Simulation summary

We ran r2SCAN with a full core hole on an O atom (neighbours Zn at 1.97 Å (which has 4 O), Zn at 1.97 Å (4 O), Zn at 1.98 Å (4 O), Zn at 2.25 Å (4 O); 2.31 Å from the defect) at an O vacancy (charge 0; the missing O was bonded to 4 Zn; nearest metals Zn at 1.7 Å, Zn at 1.8 Å, Zn at 2.0 Å, Zn at 3.1 Å and Zn at 3.3 Å) in amorphous Ga-Zn oxide (Ga:Zn = 1:2) (1 eV broadening, energy scale calibrated to ZnO's measured peak) (remark: such values missed their lab check; a learned potential made the glass) and found that its onset of the O K-edge absorption (where the cross-section reaches 0.25 Mb) is 531.39 eV, its centroid of the O K-edge absorption (over 528 to 548 eV) is 538.28 eV, its peak energy of the O K-edge absorption (1st of 2 peaks) is 535.5 eV and its peak energy of the O K-edge absorption (2nd of 2 peaks) is 542.3 eV.

When Be and Ge co-doped wurtzite GaN (25% and 25% of cation sites, respectively) (zero external stress, single Ga24Be12Ge12N48 SQS cell, lowest-lying free (unconstrained) switching path found, 48-f.u. cell) is calculated with r2SCAN+rVV10, the volume per cation site (at the transition state) is 21.09 Å³, the c/a ratio (at the transition state) is 1.649 and the computed band gap (at the transition state) is 2.25 eV.